When three-coordinated Ge defect (2 × Ge, 1 × O neighbors) near the interface of Ge(001) with GeO2 (0.9 Å into the Ge from interface 1, total charge 0, reaction: Ge-H + NH3 → Ge-NH2 + H2) is calculated with RPBE + transition-state theory with a kT/h prefactor (remark: one path at one site in one model; the bonds that change differ from those named; an end point may not be fully relaxed; may include a change elsewhere in the stack; more than one step, with one saddle converged; not checked against measurements), the log10 k_−1 (k_−1 in s⁻¹, reverse step, ZPE-corrected) at 125 °C is -8.8 and the log10 k_−1 (k_−1 in s⁻¹, reverse step, ZPE-corrected) at 400 °C is 0.3.
When an O vacancy near the SiO2/Si0.75Ge0.25(001) interface, Si0.75Ge0.25 coherently strained to Si (2.0 Å into the amorphous SiO2 from interface 1, total charge +1, reaction: among the atoms of Si-H-Si, a step that breaks Si-H and forms Si-Si and O-H) is calculated with r2SCAN + transition-state theory with a kT/h prefactor (remark: one path at one site in one model; a more direct path may be much lower; the products have a lower arrangement; not checked against measurements), the log10 k_−1 (k_−1 in s⁻¹, reverse step, ZPE-corrected) at 125 °C is -5.6 and the log10 k_−1 (k_−1 in s⁻¹, reverse step, ZPE-corrected) at 400 °C is 2.2.